First-principles data

Compound	Symmetry	Functional	Result
Bi17W3O34	P1	r2SCAN+U	ρ 8.83 g/cm^3; ΔE vs. competing phases 49 meV per atom
LaCuSi	P6_3/mmc	r2SCAN	room-temperature resistivity 49.1 micro-ohm cm